First-principles data

According to r²SCAN, the (110) surface of ZrTi2N2O (space group I4mm) (10.9 Å film) has a mean density of states in a window of roughly ±0.2 eV centred on EF of 0.434 states/eV per atom.

At the PET-OMAD-S (machine-learned potential) level, Ag2HgSiTe4 (space group I-42m) shows a stiffness matrix element C44 of 18.33 GPa, a Poisson's ratio (Voigt–Reuss–Hill average) of 0.359, a vL (polycrystal) of 3.143 km/s, a speed of sound (shear waves, polycrystal) of 1.475 km/s and an elastic Debye temperature θD of 157.7 K.

At the PBE level, W-site Ti (TiW) in NW (space group P63mc) (25% Ti) shows a mean density of states in a window of roughly ±0.4 eV centred on EF of 0.521 states/eV per atom.

At the PBE level, wurtzite AlAs (space group P63mc) shows a length of lattice vector a of 4.047 Å and a c-axis length of 6.652 Å.

At the PBE level, a neutral vacant O site (VO) (next to 6 Mg) in Mg3O4Zn (space group Pm-3m) (32-atom cell) shows a calculated largest eigenvalue gap in the neighborhood of the Fermi level of 1.375 eV and a calculated energy gap between occupied and unoccupied states of 1.375 eV.

According to PBEsol, MgO4Sn3 (space group P21/m) has an average nearest-neighbor distance around Sn (CN = 4) of 2.234 Å.

At the PBEsol level, a neutral vacant Ge site (VGe) (site 2 of 2) in CGe2Sn3 (space group P3m1) (24-atom cell) shows a mean outward displacement of first-shell atoms from the defect site of -0.441 Å and a largest displacement of a host atom of 0.500 Å.

At the optB88-vdW level, NbS8VW2 (space group Pmm2) (remark: doubtful: it includes the strain energy of another functional's geometry) shows a formation energy per atom of -1.03 eV per atom.